DFT results

r²SCAN + T-matrix and Boltzmann transport gives In-site Co in zincblende indium(III) arsenide (F-43m, No. 216) (defect charge -1, spin moment 3 μB, concentration 1·10²⁰ cm⁻³, RTA solution at T = 300 K, neglecting scattering by free electrons and holes) (remark: this method missed its lab check on dopants that give free carriers; the defect's scattering is probably a little low; leaves out scattering by the defect's spin or reorientation; the host's gap nearly or wholly closes in this functional) a phonon frequency at 50% cumulative lattice thermal conductivity of 1.0 THz and a MFP at the 50% point of the phonon thermal conductivity accumulation function of 390 nm.
DFT-r2SCAN predicts that O in an interstitial position in hexagonal Re (rhenium) (P63/mmc, No. 194) (most stable position, O coordination: 4 Re) has a smallest ħω of the three localized O modes in a rigid host lattice of 78 meV, an O LVM energy (middle of 3 modes, fixed host) of 78 meV and a highest vibrational mode energy ħω of O (host atoms fixed) of 100 meV.
r²SCAN+rVV10 predicts that a 2-atom Mg cluster on bare wurtzite ZnO(10-10) (lowest flat-lying form) has a shortest Mg-Mg distance in the cluster of 3.39 angstrom, a shortest distance to a surface O atom of 1.99 angstrom, a cluster net spin magnetic moment from Hirshfeld analysis of 0.0 Bohr magnetons and an E_adh, frozen free-cluster reference (positive = bound) of 4.12 eV.
DFT-PBEsol predicts that Zn/Zr co-substituted wurtzite GaN with cation-site fractions of 16.7% Zn and 16.7% Zr ((0001) film under +2% biaxial strain, one quasirandom Ga32Zn8Zr8N48 supercell, lowest of the unconstrained polarization-reversal paths found, 48 f.u. reversed) (remark: not checked against measurements) has a polarisation switching barrier of 76.2 meV per formula unit.
DFT-r2SCAN gives cubic RuSi (ruthenium monosilicide) (Pm-3m, No. 221) (stretched equally in all directions within (110), thickness unconstrained) (remark: run without spin, though a magnetic state lies lower at the highest stress; past the first instability in r2SCAN) a volume strain εV at 6% in-plane biaxial strain of 6.8 %, a volume strain εV at 8% in-plane biaxial strain of 9.0 %, a volume strain εV at 10% in-plane biaxial strain of 11.0 %, a volume strain εV at 12% in-plane biaxial strain of 12.9 % and a volume strain εV at 14% in-plane biaxial strain of 14.3 %.
transition-state theory on r²SCAN+rVV10 gives a single adatom of V on a one-layer-thick WSe2 sheet (remark: this method missed its lab check on barriers) an adatom hop rate per path along the easy diffusion direction at 25 °C of 350000 s⁻¹, an adatom hop rate per path along the easy diffusion direction at 100 °C of 1.1e+07 s⁻¹, an adatom hop rate per path along the easy diffusion direction at 250 °C of 5.5e+08 s⁻¹ and an adatom hop rate per path along the easy diffusion direction at 400 °C of 4.9e+09 s⁻¹.
DFT-r2SCAN predicts that Sr on Hf's site in HfO2 (Pca21) (net spin 1 μB at charge -1 and 0 μB at charge -2) (remark: one charge is never the lowest (negative U); such values missed their lab check) has a ħω_eff, charge state q = -1, along the -1/-2 configuration coordinate of 25 meV, an E_rel (q = -2, from the q = -1 geometry) of 1.36 eV, a Huang–Rhys S of the final charge state -2 after a vertical transition at the geometry of charge state -1 of 39, a ħω_eff, charge state q = -2, along the -1/-2 configuration coordinate of 30 meV and an emission FWHM at 0 K for electron capture in charge state -1 of 0.60 eV.
PBEsol ΔSCF on r²SCAN+rVV10 geometries gives a surface O atom (bonded to 5 La; 3.3 Å below the adsorbate-free surface's top heavy atom) beside the adsorbed product of the step O-H* + AlCl3 → O-AlCl2* + HCl on hydroxylated h-La2O3(0001) with 10.0 OH nm⁻² (adsorbed at a surface density of 0.83 × 10¹⁴ per cm²) (remark: its lab check passed, but had no case like this; one of several forms of this termination; the surface is metastable, as it has a lower form; the substrate's O line converged slowly; the product may have lower forms; a little less sure, as it converged slowly) an O 1s CLS relative to the substrate component of -0.47 eV.